| crystal | symmetry | system | experimental value | functional | remark | result |
|---|---|---|---|---|---|---|
| Al₂GaN₃ | #71 | - | - | DFT (PBEsol) | - | cell volume per atom 8.7 Å³/atom |
| full-Heusler Co₂MnGa | - | substitutional Au on the Mn site (Au_Mn), 1 in 8 | - | DFT (PBEsol) | doubtful | cell spin magnetic moment 32.04 Bohr magnetons |
| InAl4PAs4 | Cm | - | - | DFT (LDA) | doubtful | average electron effective mass 0.37 m0 |
| ScRuGa | #189 | neutral Ga vacancy (V_Ga) (next to 3 Ru and 6 Sc), 27-atom cell | - | DFT (PBEsol) | - | DOS within ~0.4 eV of EF 0.558 states/eV per atom |
| W₂RuNi₂Si₄ | #156 | (11-20) surface, 3.9 Å film | - | DFT (PBEsol) | doubtful: the average over energy may be far from the value at the Fermi level itself, and can even change the other way | DOS within ~0.2 eV of EF 0.784 states/eV per atom |
| Mn₃FeP₂ | #6 | - | - | r²SCAN+rVV10 | doubtful | maximum atom-resolved spin moment 3.610 Bohr magnetons |
| Ti₂PtPd | #65 | substitutional Cd on the Pd site (Cd_Pd), 1 in 8 | - | HSEsol | - | DOS within ~0.4 eV of EF 0.773 states/eV per atom |
| orthorhombic perovskite PbZrO₃ | #55 | substitutional Hf on the Zr site (Hf_Zr), 1 in 8 | - | hybrid DFT (HSE06) | - | theoretical largest eigenvalue gap in the neighborhood of the Fermi level 3.922 eV; theoretical energy gap between occupied and unoccupied states 3.922 eV |
| B8 AlAs | - | substitutional Mg on the Al site (Mg_Al), 1 in 18 | - | DFT (r2SCAN) | - | substitution energy E_sub -0.26 eV |
| Ca₂Sn₂Se₃S | #139 | - | - | DFT (PBEsol) | - | transverse wave speed cT in a polycrystalline solid 2.498 km/s; elastic Debye temperature θD 282.0 K |
| ordered CdI₀.₂₅Br₁.₇₅ | #6 | - | - | HSE06+D3 | - | enthalpy of mixing ΔH_mix from the R-3m end members CdBr₂ and CdI₂ 4.015 meV atom⁻¹ |
| ZrNi₄Ag | #216 | neutral Zr vacancy (V_Zr), 24-atom cell | - | DFT (PBEsol) | - | DOS within ~0.4 eV of EF 1.011 states/eV per atom; cell spin magnetic moment 0.027 Bohr magnetons; maximum atom-resolved spin moment 0.002 Bohr magnetons |
| CaPd3Bi | Imma | neutral Bi-on-Ca antisite, 30-atom cell | - | DFT (PBEsol) | - | DOS within ~0.4 eV of EF 0.491 states/eV per atom |
| Pb₂CdSn₂S₅ | #12 | neutral interstitial S (Sᵢ), 30-atom cell, from the pure elements | - | TM | doubtful: it includes the strain energy of another functional's geometry | defect formation energy 0.76 eV |
| Cs₂SiH₂F₄ | #12 | (010) surface, 8.8 Å film | - | optB88-vdW | - | surface energy γ 0.59 J/m2 |
| β-Y2Si2O7 | C2/m | Nb substituting for Si, 1 in 6 | - | DFT (PBEsol) | - | cell spin magnetic moment 1 Bohr magnetons |
| Ba₃SrPt₃ | #148 | neutral interstitial Sr (Srᵢ), 28-atom cell, from the pure elements | - | DFT (PBEsol) | - | defect formation energy -1.07 eV |
| Mn4Co3Ni | Fmm2 | - | - | DFT (PBEsol) | - | cell volume per atom 10.1 Å³/atom |
| NiCuAl3 | P3m1 | - | - | MACE-MPA-0 (machine-learned potential) | - | VRH shear modulus G 77.48 GPa; Hill Young's modulus EH 194.0 GPa; stiffness matrix element C11 225.3 GPa; stiffness matrix element C12 82.68 GPa; stiffness matrix element C13 67.85 GPa; stiffness matrix element C33 288.3 GPa |
| InGa₂YSc₂N₆ | #38 | - | - | hybrid DFT (HSE06) | doubtful: it includes the strain energy of another functional's geometry | enthalpy of mixing ΔH_mix from the Amm2 end members InGa₂Sc₃N₆ and InGa₂Y₃N₆ 12.51 meV atom⁻¹ |
| AgSbS₂ | #13 | - | AgSbS2 (phase not stated): formation enthalpy -103 kJ/mol (298 K, EMF) | MS1 | doubtful: it includes the strain energy of another functional's geometry | formation energy from the elements -0.10 eV per atom |
| MgZrRhNi | #216 | neutral Rh-on-Zr antisite defect (Rh_Zr), 32-atom cell | - | AM05 | - | DOS within ~0.4 eV of EF 0.680 states/eV per atom |
| RaCoO6At | P312 | (11-20) surface, 10.4 Å film | - | hybrid DFT (HSE06) | - | mean distance to the closest neighbouring atom 1.933 angstrom; z_max − z_min of the slab's atomic positions 9.778 angstrom; separation of the closest pair of atoms 1.603 angstrom |
| ordered Ta₀.₈Nb₀.₂Mo | #123 | - | - | DFT (PBEsol) | - | lowest zone-centre optic mode frequency (negative when imaginary) 45.01 cm⁻¹ |
| Mg₃Rh₃Bi | #166 | neutral Bi-on-Mg antisite defect (Bi_Mg), 28-atom cell | - | DFT (r2SCAN) | - | DOS within ~0.4 eV of EF 0.473 states/eV per atom |
| HfTi2O | Cmmm | (100) surface, 11.4 Å film | - | DFT (r2SCAN) | - | surface energy γ 2.02 J/m2 |
| Pd3Au4 | Immm | (010) surface, 5.9 Å film | - | DFT (r2SCAN) | - | surface energy γ 1.49 J/m2 |
| Ru₂CoCu₂Al₅ | #99 | substitutional Fe on the Co site (Fe_Co), 1 in 4 | - | DFT (PBEsol) | - | DOS within ~0.4 eV of EF 0.447 states/eV per atom; cell spin magnetic moment 0.000 Bohr magnetons; maximum atom-resolved spin moment 0.000 Bohr magnetons |
| Ga₃Al₂NP₄ | #8 | (010) surface, 7.5 Å film | - | HISS | - | theoretical minimum vertical band gap 2.710 eV |
| TiAg2Al | Fm-3m | - | - | DFT (r2SCAN) | - | DOS within ~0.4 eV of EF 0.607 states/eV per atom |
| TiMo3Al12 | Cm | - | - | OFR2 | doubtful: the average over energy may be far from the value at the Fermi level itself, and can even change the other way | DOS within ~0.4 eV of EF 0.382 states/eV per atom |
| delafossite YCuO₂ | #166 | substitutional Nb on the Cu site (Nb_Cu), 25% Nb | undoped YCuO2 (phase not stated): optical gap 3.5 eV | hybrid DFT (HSE06) | doubtful: the cells may differ in a second way, such as a distortion that only some of them made, so their differences needn't come from the stated change | theoretical largest eigenvalue gap in the neighborhood of the Fermi level 0.388 eV; theoretical energy gap between occupied and unoccupied states 0.231 eV; maximum atom-resolved spin moment 1.422 Bohr magnetons |